Computed values

When Cu2O4SiZn (space group No. 164) is calculated with DFT-PBE, the magnetization M is 0.00 μB/atom.

We ran vdW-DF-C09 on AsBa2Cl2Cs (space group No. 187) (+2.25% [11-20] uniaxial strain) (remark: without LO-TO splitting) and found that its maximum zone-center phonon frequency (no LO-TO splitting) is 176 cm-1.